Formula & Space group & Functional & Formation energy [eV per atom] & experimental value \\
\hline
β-GaS & P63/mmc & optB86b-vdW & -0.68 & formation enthalpy -50 kcal/mol (298 K) \\